Si on C's site next to vanadium (V, which isn't a vacancy) on Si's site in 4H-SiC (P63mc) (4H polytype, charge -1, spin 1, on the quasi-cubic site of C and the quasi-cubic site of Si, about C3v symmetry, nucleus: Si with 4 C at 1.89 to 1.91 Å, 4.33 Å from the atom with the most spin) was studied in r2SCAN on HSE06 geometries (remark: the isotropic part lacks core polarization), where its isotropic hyperfine constant a(²⁹Si) equals 1.85 MHz and its axial component b of the ²⁹Si hyperfine tensor (A∥ = a + 2b) equals 0.07 MHz.
Pt on Si's site next to Sn on Si's site in diamond cubic Si (Fd-3m) (charge +1, spin 1/2, about Cs symmetry, nucleus: Si with 3 Si at 2.33 to 2.36 Å and 1 Sn at 2.55 Å, 6.22 Å from the atom with the most spin) was studied in HSE06 (remark: the isotropic part lacks core polarization), where its isotropic hyperfine constant a(²⁹Si) equals -10.5 MHz and its axial component b of the ²⁹Si hyperfine tensor (A∥ = a + 2b) equals -4.58 MHz.
The Si_N–Mg_Si pair in beta-Si3N4 (charge -2, spin 1/2, on the N site with 3 Si at a mean 1.74 Å, about Cs symmetry, nucleus: Si with 2 Si at 2.21 Å and 1 Mg at 2.46 Å, part of the defect and with the most spin) was studied in PBEsol on HSE06 geometries (remark: the isotropic part lacks core polarization), where its isotropic hyperfine constant a(²⁹Si) equals -59.1 MHz and its axial component b of the ²⁹Si hyperfine tensor (A∥ = a + 2b) equals -65.3 MHz.